Computed values

r2SCAN+rVV10 predicts that the orthorhombic CaAg (010)/rhombohedral Cs2O (0001) interface has a shortest distance across of 3.96 Å and an interface dipole of 1.09 eV.